r2SCAN+rVV10 run on ZnBeTe2 (space group P-4m2) finished: elastic constant (C11) = 105 GPa, elastic constant (C12) = 22.0 GPa, elastic constant (C13) = 41.8 GPa, elastic constant (C33) = 87.7 GPa, elastic constant (C44) = 41.2 GPa, elastic constant (C66) = 22.0 GPa